{"formula": "V3O5", "sg": "P2/c", "xc": "r2SCAN+U", "shear modulus [GPa]": 94, "Young's modulus [GPa]": 246}
{"formula": "paramontroseite VO2", "sg": "Pnma", "xc": "DFT (r2SCAN)", "maximum on-site magnetic moment [μ_B]": 0.85, "μ0M [T]": 0.37, "absolute spin polarisation at the Fermi level [%]": 100, "E(lowest non-FM order) − E(FM) [meV per magnetic atom]": 14}
{"formula": "SrZn2MoN4", "sg": "I-42m", "xc": "DFT (r2SCAN)", "computed E_gap [eV]": 1.51}
{"formula": "hexagonal WRe3C2", "sg": "P6_3/mmc, no. 194", "xc": "DFT (r2SCAN)", "bulk modulus [GPa]": 406}